Simulation summary

substrate-free Hf0.5Zr0.5O2 film with a thickness of 4 cation layers, cut parallel to the (010) plane of the polar Pca21 crystal, polar axis c, Hf and Zr in alternate planes, bare by HSE06 on r2SCAN+rVV10 geometries (remark: not checked against measurements; the k-mesh can miss a band edge) => E_ea relative to the bulk conduction-band edge (mean of both sides) 2.76 eV
unsupported (112) thin film of I41/amd anatase TiO2 with a thickness of 6 metal-atom layers, with 3 HF taken up on each face per 29 Å² cell by one-shot HSE06 on r2SCAN+rVV10 orbitals and geometries (remark: not checked against measurements; some molecules are loosely bound and turn easily; sensitive to the arrangement of H; one-shot gaps come out too wide in this compound; the k-mesh can miss a band edge) => E_ea relative to the bulk conduction-band edge (mean of both sides) 4.73 eV